TaSbO4 (P-1, No. 2) / Boltzmann equation in r2SCAN / share of the lattice thermal conductivity that is tunnelling between modes at 300 K by the Boltzmann equation in r2SCAN: 30.81 % / ratio of the best direction's lattice thermal conductivity to the worst's at 300 K by the Boltzmann equation in r2SCAN: 1.27 / lattice thermal conductivity in its worst direction at 300 K by the Boltzmann equation in r2SCAN: 1.78 W/(m K) / mean width of the phonons, as a share of their frequency, at 300 K by the Boltzmann equation in r2SCAN: 4.67 % / mean lattice thermal conductivity in r2SCAN at 300 K: 2.04 W/(m K)
BaPd2In (Pmmn, No. 59) / r2SCAN / phonon-limited resistivity at 300 K along the best direction in r2SCAN, with any correction for spin-orbit coupling: 8.07 μΩ cm
ScAl3N4 (Pmn21, No. 31), temperature: 300 / Boltzmann equation in the hybrid HSE06 / mean lattice thermal conductivity at 300 K by the Boltzmann equation in HSE06: 61.97 W/(m K) / lattice thermal conductivity in its worst direction at 300 K by the Boltzmann equation in HSE06: 53.23 W/(m K) / ratio of the best direction's lattice thermal conductivity to the worst's at 300 K by the Boltzmann equation in HSE06: 1.28 / mean width of the phonons, as a share of their frequency, at 300 K by the Boltzmann equation in HSE06: 0.40 % / share of the lattice thermal conductivity that is tunnelling between modes at 300 K by the Boltzmann equation in HSE06: 1.00 %
Y4ThN4 (I4/m, No. 87) / the Boltzmann equation for a metal (on r2SCAN's electron-phonon coupling, with PBEsol's spin-orbit correction) / mean free path of electrons at 300 K in r2SCAN, with any correction for spin-orbit coupling: 5.4 nm / phonon-limited resistivity at 300 K in r2SCAN, with any correction for spin-orbit coupling: 40.91 μΩ cm / resistivity at 300 K of a square wire 8 nm wide in r2SCAN, with any correction for spin-orbit coupling: 58.1 μΩ cm / Drude lifetime of the electrons at 300 K in r2SCAN, with any correction for spin-orbit coupling: 9.9 fs / ratio of the highest to the lowest resistivity by direction in r2SCAN, with any correction for spin-orbit coupling: 1.10 / phonon-limited resistivity at 300 K along the best direction in r2SCAN, with any correction for spin-orbit coupling: 39.73 μΩ cm
La2Y2Rh3 (C2/m, No. 12), spin-orbit: if heavy / r2SCAN / resistivity at 300 K of a square wire 8 nm wide in r2SCAN, with any correction for spin-orbit coupling: 55.4 μΩ cm
Zn3Al2Te6 (R3, No. 146) / HSE06 / calculated least direct gap: 2.46 eV / calculated band gap with spin-orbit coupling: 2.22 eV
BaZnGeSe4 (Ama2, No. 40) / r2SCAN / shear modulus: 16 GPa / Young's modulus: 40 GPa
Bi2As2Se3 (R-3m, No. 166) / optB86b-vdW / magnetic moment: 0.00 μB per atom
Hf3N (R-3c, No. 167) / r2SCAN / shear modulus: 88 GPa / Young's modulus: 223 GPa
Zn3BeSe4 (P-43m, No. 215) / r2SCAN+rVV10 / formation energy: -0.84 eV per atom
C4N6 (Cmce, No. 64), (111) face / r2SCAN / surface energy: 0.07 J/m²
orthorhombic Cu8SiS6 / r2SCANh / formation energy: -0.39 eV per atom
ZrCuSn2 (P4/nmm, No. 129), wavelength: 633, thickness: 10 / r2SCAN, from the optical spectrum / plasma energy of the free electrons: 4.41 eV
HfTa2Te6 (C2/m, No. 12) / r2SCAN+rVV10 / spin polarisation of the current, negative for the minority spin: -14 % / root-mean-square Fermi velocity: 4.17 10⁵ m/s / lowest plasma frequency of any direction: 1.29 eV / resistivity times mean free path: 27.1 10⁻¹⁶ Ω m² / resistivity times mean free path, along the best axis: 18.2 10⁻¹⁶ Ω m² / resistivity times mean free path, along the worst axis: 101.5 10⁻¹⁶ Ω m²
ZrGe2O6 (P-31m, No. 162), carriers: electrons / full matrix elements in PBEsol, on HSE06's bands / electron mobility from full matrix elements: 35 cm²/(V s)
yttrium chromate(V) (YCrO4) (I41/amd, No. 141) / r2SCAN / density: 4.31 g/cm³ / energy above competing phases: -14 meV/atom / cohesive energy: 6.00 eV/atom
Sc6Se2S (P21/c, No. 14) / isotropic Eliashberg theory in r2SCAN / superconducting temperature by isotropic Eliashberg theory: 0.0 K
lithium pyrosilicate (Li6Si2O7) (P-421m, No. 113) / r2SCAN / bulk modulus: 88 GPa
Nd3GaTe2 (C2/m, No. 12), temperature: 300 / r2SCAN / share of the heat-carrying phonons' scattering that is by four-phonon collisions at 300 K by the Boltzmann equation in r2SCAN: 9.9 % / free path beyond which half of the heat is carried at 300 K by the Boltzmann equation in r2SCAN: 40.0 nm
AgNb2Se4 (Pmc21, No. 26) / r2SCAN+rVV10 / calculated least direct gap: 0.22 eV
Sc2TiPt3 (Immm, No. 71), (001) face / r2SCAN / work function: 3.64 eV
ThAl2 (Fd-3m, No. 227), (100) face / r2SCAN / surface energy: 1.40 J/m²
V6CoNi (Pm-3, No. 200), (321) face, ISPIN = 1 / r2SCAN / work function: 4.04 eV
Ag2InAlSe4 (I-4) / AMSET without the carriers' screening of phonons (r2SCAN's bands fitted to HSE06's, with spin-orbit coupling) / Seebeck coefficient with 10¹⁹ electrons per cm³ at 900 K by AMSET: -208 μV/K / rate at which polar phonons scatter electrons in the pure crystal at 900 K: 107.5 per ps
GaAl3N4 (Cm), (010) surface / r2SCAN / surface energy: 2.37 J/m²
BaY2O2 (I4/mmm) / r2SCAN (remark: the magnetic order is undecided) / magnetic moment: 0.02 μB per atom
Ruddlesden-Popper barium orthostannate / TASK / calculated excess of the least direct gap over the band gap in TASK: 0.36 eV
Ti3O4 (I4/mmm) / r2SCAN / density: 4.94 g/cm³ / energy above competing phases: 39 meV/atom / states at Fermi level: 0.30 per eV per atom
Zn2SiSe4 (I-42m, No. 121) / r2SCAN's bands fitted to HSE06's (with spin-orbit coupling) / band gap of the bands used, in HSE06 with spin-orbit coupling: 3.18 eV
SiTeS (P21/c, No. 14), temperature: 600, bands: hse06, doping: 19 / r2SCAN's bands fitted to HSE06's (with spin-orbit coupling) / band gap of the bands used, in HSE06 with spin-orbit coupling, negative for an overlap: 2.61 eV
MgCdZn2Se4 (I-42m, No. 121), (102) face / r2SCAN / ionization energy: 6.10 eV
Sc3S4 (C2/m, No. 12) / r2SCAN+rVV10 / volume: 19.6 Å³ per atom